First-principles data

When a (1 1 0)-oriented Zr2O surface in Pnnm (t_film = 11.4 Å) is calculated with HSEsol, the work function is 3.35 eV.
We ran PBEsol on Se substituting for Te in Nb3Te in Pm-3n (6.25% Se) and found that its near-Fermi-level density of states (DOS, window half-width ≈ 0.4 eV) is 0.533 states/eV per atom.
We ran PBEsol on RuCo2Ni3Al6 in Pmm2 (remark: doubtful) and found that its maximum local spin moment is 0.080 μ_B.
When the (0001) surface of La2O3 in R-3c (5.1 Å film) is calculated with MGGAC, the calculated energy band gap is 3.12 eV. When bulk La2O3 (P-3m1) is measured, the band gap is 6.0 eV.
We ran r²SCAN on a (0 1 0)-oriented Au4Cu2Zn3 surface in C2/m (t_film = 5.7 Å) and found that its specific surface energy is 1.25 J/m2.
When the neutral V_Ca defect (6-fold site) in Ca3Pd2 in P4/mbm (30-atom cell, Ca-rich growth conditions) is calculated with PBEsol, the defect formation enthalpy ΔHf is 2.67 eV.
When ZrBrCl in R3m is calculated with N12-SX, the calculated energy band gap is 1.31 eV.
When a (0001)-oriented Pd3AuBi6Sb2 surface in R-3 (t_film = 11.9 Å) is calculated with r²SCAN, the specific surface energy is 0.78 J/m2.
We ran LDA on the Na_Hf defect in ordered Hf0.5Zr0.5V2 in F-43m (sublattice concentration 1/4) and found that its near-Fermi-level density of states (DOS, window half-width ≈ 0.4 eV) is 1.521 states/eV per atom.
We ran r²SCAN on a (0 0 1)-oriented Ga2Al5N7 surface in C2/m (t_film = 12.8 Å) and found that its ionization potential (IP) is 5.30 eV.
We ran r²SCAN on a (1 0 0)-oriented CsSrCl3 surface in P4/mbm (t_film = 7.8 Å) and found that its specific surface energy is 0.26 J/m2.
We ran r²SCAN on the neutral V_N defect (site 4 of 7) in Hf2Zr4TiN7 in Cm (42 atoms/cell) and found that its average outward relaxation of the first-neighbor shell around the defect is 0.089 Å and its displacement d_max of the most displaced host atom is 0.141 Å.
We ran r²SCAN on the Ga_Zn defect in La2ZnPtO6 in C2/m (sublattice concentration 1/4) and found that its substitution energy is 0.12 eV.
We ran r²SCAN on a (11-20)-oriented Co3Cu4 surface in R3m (t_film = 5.0 Å) and found that its work function is 4.41 eV.
We ran HSE06 on a (100) film of ZrAu2 (thickness ≈ 7 Å, Ag substituted for the outermost Au) and found that its near-Fermi-level density of states (DOS, window half-width ≈ 0.2 eV) is 0.756 states/eV per atom.
We ran vdW-DF-cx on a (0 0 1)-oriented Ru4Ni surface in Immm (t_film = 19.6 Å) and found that its work function is 4.23 eV.
We ran PBEsol on PdTl2Br2Cl4 in I4/mmm and found that its calculated Eg (direct) is 0.545 eV.
When Nb substituting for As (3-fold site) in As2Se3 in C2/m (1 in 12) is calculated with r2SCAN+rVV10, the cell parameter a is 13.55 Å, the lattice constant b is 3.799 Å, the lattice constant c is 9.626 Å, the mean dopant–neighbour distance over the 3 closest atoms is 2.483 Å and the change in average atomic volume is 2.053 %.
When a (1 0 1)-oriented Ba3Y2O6 surface in I4/mmm (t_film = 8.5 Å) is calculated with vdW-DF3-opt1, the ionization potential (IP) is 4.33 eV.
We ran PBEsol on Eu substituting for Ba in Ba3Au4Al4 in I-42m (1 in 9) and found that its substitution energy is -0.13 eV.
When ordered Si0.625Ge0.375N2 in P-1 is calculated with PET-OMat-S (machine-learned potential), the mean atomic volume is 8.0 Å^3/atom.
When SrB6 in Pm-3m is calculated with r²SCAN, the enthalpy of formation is -0.53 eV per atom. Experiment gives it a formation enthalpy of -50.4 kcal/mol (298 K).
We ran rev-vdW-DF2 on ZnCdHgS3 in Cc (remark: doubtful: it includes the strain energy of another functional's geometry) and found that its energy relative to the composition-weighted average of Cd2HgS3 and Zn2HgS3 in their Cmc21 forms is 1.226 meV/atom.
When ScCu9Al2 in C2/m is calculated with r²SCAN, the cell parameter a is 8.337 Å, the lattice constant b is 4.813 Å and the lattice constant c is 8.350 Å.